Calculated properties

We ran r2SCAN+rVV10 on SiMe4 adsorbed on Ge(100)-(2×1), with one Cl on each dimer atom (undissociated, 0.78 molecules/nm²) (remark: not checked against measurements) and found that its binding energy to the surface (negative if bound) is -0.28 eV.
When B2 MgAg (space group Pm-3m) is calculated with r2SCAN (remark: not checked against measurements), the ρλ at constant λ is 9.23 ×10⁻¹⁶ Ω m².
We ran r2SCAN-D4//ωB97X-D3(BJ) on the gas-phase dissociative electron attachment e⁻ + Co(NMe2)2 → Co(NMe2) + NMe2⁻ (remark: not checked against measurements; a ground state's spin is unsure) and found that its thermochemical reaction threshold ΔE(0 K) is 2.50 eV.
We ran rev-vdW-DF2 on MoO(CH<sub>3</sub>)Cl<sub>2</sub>* dissociation into MoOCl<sub>2</sub>* and CH<sub>3</sub>* on Mo(110) (remark: this method puts whole depositions too far uphill; a bond is so stretched that an adsorbate may be little more than its pieces) and found that its reaction energy E<sub>rxn</sub>, non-interacting separate adsorbates is -0.40 eV.
We ran PBEsol on randomly distributed substitutional C on N sites in ZrN (space group Fm-3m) (N-site fraction 12%, overall site fraction 5.8/100) and found that its electronic density of states at the Fermi energy, N(E<sub>F</sub>) is 0.34 states/(eV atom).
When the aqueous-phase reaction of HF, aided by H<sub>3</sub>O⁺, with the silicon nitride model compound Si(NH<sub>2</sub>)(OH)<sub>2</sub>-NH<sub>2</sub> to break the Si–N bond (associative mechanism, 3 additional explicit waters, preformed etchant complex at 1 mol/L) is calculated with LC-ωPBE-D3(BJ)/SMD//B3LYP-D4 (remark: this method missed its lab check), the G<sub>rel</sub> of the reactant complex (RC) at 25 °C, with the infinitely separated reactants set to zero is -23.4 kJ mol⁻¹, the ΔG of TS1 for Si-O bond formation at 25 °C with respect to the separate reactants is -10.6 kJ mol⁻¹, the ΔG(INT1, adduct) at 25 °C relative to separated reactants is -40.8 kJ mol⁻¹, the Gibbs free energy of TS2 (2 H transfers) relative to the separated reactants at 25 °C is -31.6 kJ mol⁻¹, the Gibbs free energy of the second intermediate (adduct) relative to the separated reactants at 25 °C is -90.7 kJ mol⁻¹ and the Gibbs free energy at 25 °C of the 3rd activated complex (Si-F bond making plus 3 hydrogen transfers) minus that of the isolated reactants is -45.3 kJ mol⁻¹.
We ran r2SCAN+rVV10//rev-vdW-DF2 on the reaction Ta(N(CH3)2)5(NH2)* → Ta(N(CH3)2)5(NH)* + H* on N-terminated ε-TaN(10-11) (remark: this method puts whole depositions too far uphill) and found that its reaction energy E<sub>rxn</sub>, non-interacting separate adsorbates is -1.37 eV.
When the (111) coherent twin boundary in InSb (space group F-43m) (rotation twin, 2% biaxial tensile strain in the plane) is calculated with PBEsol on r2SCAN geometries (remark: not checked against measurements), the planar fault energy is 20.8 mJ/m².